[ωB97X-D3(BJ)] gaseous InCp⁻, doublet, rearranged, anion of: (cyclopentadienyl)indium (remark: more diffuse functions might bind the anion more; the ion is at best metastable): shortest indium–carbon distance = 2.759 angstrom
[PBE0-D3(BJ)] gaseous InCpCl2: r_min(In–C), centre to ligand = 2.307 angstrom, max. In-C bond length (central atom to ligand) = 3.280 angstrom, r_min(In–Cl), centre to ligand = 2.309 angstrom, max. In-Cl bond length (central atom to ligand) = 2.329 angstrom, central In atomic charge from intrinsic atomic orbitals = 1.01 e, Bader partial charge on the In centre = 1.51 e
[ωB97X-D3(BJ)] gaseous InMe2(OH)⁻, doublet, anion of: hydroxodimethylindium: minimum In–C distance between central atom and ligand = 2.214 angstrom, maximum centre-to-ligand In–C distance = 2.229 angstrom, distance between In and O = 2.101 angstrom, carbon–indium–carbon angle = 113 degrees, minimum bond angle θ(C–In–O) = 103 degrees, largest carbon–indium–oxygen bond angle = 106 degrees
[ωB97X-D3(BJ)] gaseous InMe2(tBu), name: (tert-butyl)dimethylindium: minimum In–C distance between central atom and ligand = 2.154 angstrom, maximum centre-to-ligand In–C distance = 2.174 angstrom, smallest C–In–C valence angle = 118 degrees, widest angle at indium between two In–C bonds = 122 degrees
[ωB97X-D3(BJ)] gaseous In(allyl)Me⁻, singlet, anion of: (allyl)(methyl)indium (remark: a structure keeps a stray imaginary mode): minimum In–C distance between central atom and ligand = 2.292 angstrom, maximum centre-to-ligand In–C distance = 2.877 angstrom, C-In-allyl angle = 91 degrees